{"compound": "Ag2BiO4", "space_group": "I4_1/a", "method": "HSE", "cell volume per atom [Å³/atom]": 13}
{"compound": "BaLa4Si3", "space_group": "I4/mcm", "method": "r²SCAN", "cell volume per atom [Å³/atom]": 29}